DFT results

Q: What does PET-MAD-S 1.6 (machine-learned potential) give for chalcopyrite silver aluminium diselenide [#122] (-3% biaxial strain in the (110) plane)?
A: The lowest optical phonon at the zone centre (negative if imaginary) is 20.35 cm⁻¹.

Task: estimate the optB88-vdW result for K3Sb2Cl9 [#150] (-3% biaxial strain in the (0001) plane).
Answer: hole mass (harmonic mean over directions) 0.967 m_e